With r2SCAN, we obtain for Ce2EuS8Si2 [Cc] a distance to the next valence band of its spin of 0.00 eV and a distance to the valence top of the other spin of 2.19 eV.
With r²SCAN+U+rVV10, we obtain for Rb2MnCl4 [I4/mmm] a distance to the next valence band of its spin of 0.21 eV.